Q: What does r2SCAN on r2SCAN+rVV10 geometries give for a C atom (bonded to 2 H and 2 C; 3.7 Å above the adsorbate-free surface's top heavy atom; one of 3 alike) of intact adsorbed HexSH on Ru(0001) (clean surface) (coverage = 0.99/nm2) (remark: at best metastable, as a reacted form is lower)?
A: The ground-state Bader charge of C is 0.03 e, the final-state partial charge on C from Bader analysis, including the charge of the core hole is -1.06 e, the number of electrons gained by the adsorbate on core-hole formation from Bader analysis, which overestimates the charge transfer is 0.39 and the highest minus lowest initial-state C 1s core-level shift (CLS) among like atoms is 0.28 eV.

Task: estimate the r2SCAN+rVV10 result for the band of the O-H stretch of OH bonded to Zn (4 modes per cell) on ZnO(10-10) (wurtzite, hydroxylated, terminal OH 3.0/nm², bridging OH 3.0/nm², H2O 3.0/nm²) (lateral cell size 1.3 nm²) (remark: such values missed their lab check in r2SCAN+rVV10).
Answer: intensity-weighted mean harmonic frequency 3806 1/cm, anharmonic vibrational frequency in the Morse approximation 3618 1/cm and harmonic wavenumber ν̃ of the deuterated analogue (D instead of H) 2771 1/cm

Task: estimate the DFT (r2SCAN) result for a Ga atom (bonded to 5 O; 3.47 Å from the defect) at an O vacancy holding one H (charge +1; as H on metal; the missing O was bonded to 3 Ga; nearest metals Ga at 1.7 Å, Ga at 2.5 Å, Ga at 2.6 Å, Ga at 3.6 Å and Ga at 3.6 Å) in Ga2O3 with an amorphous structure (remark: such values missed their lab check; a learned potential made the glass; includes a lasting rearrangement of the glass; the sign means little, as η is near 1).
Answer: NQCC C_Q for Ga-71 9.9 MHz and EFG tensor asymmetry 0.90

Task: estimate the HSE06 ΔSCF on r2SCAN+rVV10 geometries result for a C atom (bonded to 3 H and C; one of 4 alike) of intact adsorbed SiH3(NiPr2) on am-HfO2 with a surface OH concentration of 6.7 per nm² (coverage = 0.84/nm2) (remark: its lab check passed, but had no case like this; one small patch, and a learned potential made the glass).
Answer: C 1s core ionization energy (relative to the vacuum level of the surface with no adsorbate, calibrated using one experimental peak) 289.85 eV

Q: What does B2GP-PLYP-D3(BJ)//ωB97X-D3(BJ) give for the gas-phase dissociative electron attachment e⁻ + AlCl2(NEt2) → AlCl(NEt2) + Cl⁻ (remark: not checked against measurements)?
A: The thermochemical onset at 0 K is 1.56 eV.

Task: estimate the DFT (r2SCAN) result for low-density amorphous InGaZnO4 (mass density 4.75 g/cm³) containing an F_i defect (Q = -1, fluoride ion, CN = 2, r(In–F) = 2.17/2.25 Å) (remark: a learned potential made the glass).
Answer: highest harmonic vibrational frequency of the defect atoms (host fixed) 333 1/cm and Bader effective charge of that F -0.80 e

Task: estimate the r2SCAN+rVV10 result for polar orthorhombic (Pca21) Hf0.5Zr0.5O2 with Zn on 3.12% of the cation sites and compensating vacancies on 1.56% of the O sites (stress-free, one quasi-random Zr16Hf15ZnO63 cell, lowest unconstrained path found for polarization reversal in 32 formula units).
Answer: transition-state cell volume normalised by the number of cation sites 33.53 Å³ and theoretical bandgap (at the transition state) 4.38 eV

Task: estimate the transition-state theory on r2SCAN+rVV10 (no better than guessing on published processes) result for the initial uptake of MoOF4 after the inhibitor (dimethylamino)trimethylsilane (100 Pa; a full layer wherever it stays) on bare TiN(100) surface versus an amorphous SiO2 surface with 4.1 OH per nm² (under 10 Pa of precursor) (remark: this method missed its lab check on sticking probabilities; first steps on ideal surfaces, not a film's selectivity; one patch of a glass that a learned potential made; the slab has a lower form; this approach missed its lab check on selectivity).
Answer: log10 of the uptake rate on TiN(100) over that on SiO2 at 250 °C 11.2

Q: What does HSE06 on r2SCAN geometries give for an O atom (bonded to 2 In and 1 Zn at 1.99 to 2.14 Å) in amorphous In-Ga-Zn oxide (In:Ga:Zn = 2:1:2) (defect-free, quenched sample 4) (remark: such values missed their lab check; a learned potential made the glass; the sign means little, as η is near 1)?
A: The ¹⁷O NMR quadrupolar coupling parameter C_Q is -5.72 MHz.

Q: What does hybrid DFT (HSE06) give for ruthenium at an interstitial site in ζ-Nb2O5 (chemical potentials referenced to the elemental phases) (remark: a lower state may be missing; an unsure finite-size correction; a hybrid suits this metal reservoir poorly; not checked against measurements)?
A: The formation energy at the VBM for charge state +6 is -11.09 eV.

Q: What does ωB97M-V//ωB97X-D3(BJ) give for gaseous FeF(CO)3 (name: tricarbonylfluoroiron) (remark: a ground state's spin is unsure)?
A: The ground-state spin multiplicity (2S + 1) is 4.

Q: What does LAK on r2SCAN geometries give for an O atom (bonded to 1 In and 2 Ga; to 2 In and 2 Ga without the defect; 2.98 Å from the defect) at interstitial H (charge -1; as H on metal; nearest metals Ga at 1.5 Å, Ga at 2.6 Å, Ga at 2.9 Å, In at 2.9 Å and In at 3.3 Å) in a-InGaO (In:Ga = 2:1) (remark: such values missed their lab check; a learned potential made the glass; usually not the lowest form at this charge; includes a lasting rearrangement of the glass)?
A: The ¹⁷O NMR quadrupolar coupling parameter C_Q is -3.64 MHz.